Computed values

* Ni(PF3)4/NiAl(110) adsorption system (Al/Ni-terminated, 7.3 CH3/nm² preadsorbed), in-plane cell area 1.64 nm²: rev-vdW-DF2 longest intra-adsorbate Ni-P bond length 2.10 angstrom, longest intra-adsorbate F-P bond length 1.59 angstrom